Within r²SCAN+rVV10 with HSE06 band edges, an antifluorite Na2Te(110)/orthorhombic CaTiO3(010) heterostructure is found to have a valence band offset of Na2Te with respect to CaTiO3 of 2.44 eV and a conduction band offset of Na2Te with respect to CaTiO3 of 1.23 eV. a rhombohedral LaAlO3(0001)/cubic K2Pt(111) heterostructure was studied in r²SCAN+rVV10 with HSE06 band edges, where its valence band offset of LaAlO3 with respect to K2Pt equals -3.02 eV and its conduction band offset of LaAlO3 with respect to K2Pt equals 0.397 eV. Within r²SCAN+rVV10 with HSE06 band edges, an orthorhombic ScAlO3(001)/orthorhombic Y3GaO6(110) heterostructure is found to have a valence band offset of ScAlO3 with respect to Y3GaO6 of 0.169 eV and a conduction band offset of ScAlO3 with respect to Y3GaO6 of 1.27 eV. Within r²SCAN+rVV10 with HSE06 band edges, a t-ZrO2(100)/tetragonal Ba2HfS4(001) heterostructure, lattice match 2 is found to have a valence band offset of ZrO2 with respect to Ba2HfS4 of -2.02 eV and a conduction band offset of ZrO2 with respect to Ba2HfS4 of 2.05 eV. Within r²SCAN+rVV10 with HSE06 band edges, F-43m AlSb(110) on R-3m RbLaS2(10-14) is found to have a valence band offset of AlSb with respect to RbLaS2 of 2.23 eV and a conduction band offset of AlSb with respect to RbLaS2 of 0.354 eV. Within r²SCAN+rVV10 with HSE06 band edges, a trigonal HfS2(0001)/γ-KNO3(11-20) heterostructure is found to have a valence band offset of HfS2 with respect to KNO3 of 0.786 eV and a conduction band offset of HfS2 with respect to KNO3 of -2.42 eV. Within r²SCAN+rVV10 with HSE06 band edges, a defect chalcopyrite ZnIn2Se4(100)/cubic GaAs(100) heterostructure, lattice match 2 is found to have a valence band offset of ZnIn2Se4 with respect to GaAs of -0.712 eV and a conduction band offset of ZnIn2Se4 with respect to GaAs of -0.202 eV. Within r²SCAN+rVV10 with HSE06 band edges, an orthorhombic SrH2(100)/orthorhombic FeP2(010) heterostructure is found to have a valence band offset of SrH2 with respect to FeP2 of -0.916 eV and a conduction band offset of SrH2 with respect to FeP2 of 1.68 eV. a cubic ZnSe(110)/hexagonal LiO(10-10) heterostructure was studied in r²SCAN+rVV10 with HSE06 band edges, where its valence band offset of ZnSe with respect to LiO equals -1.13 eV and its conduction band offset of ZnSe with respect to LiO equals -3.16 eV. a rhombohedral CaPdF6(01-12)/rhombohedral Sb2Te2Se(0001) heterostructure was studied in r²SCAN+rVV10 with HSE06 band edges, where its valence band offset of CaPdF6 with respect to Sb2Te2Se equals -4.03 eV and its conduction band offset of CaPdF6 with respect to Sb2Te2Se equals 0.200 eV. a cubic ZrOS(110)/cubic BAs(110) heterostructure was studied in r²SCAN+rVV10 with HSE06 band edges, where its valence band offset of ZrOS with respect to BAs equals -2.44 eV and its conduction band offset of ZrOS with respect to BAs equals -0.710 eV. Within r²SCAN+rVV10 with HSE06 band edges, a cubic SrO(100)/defect chalcopyrite ZnAl2Te4(100) heterostructure is found to have a valence band offset of SrO with respect to ZnAl2Te4 of -0.351 eV and a conduction band offset of SrO with respect to ZnAl2Te4 of 2.23 eV.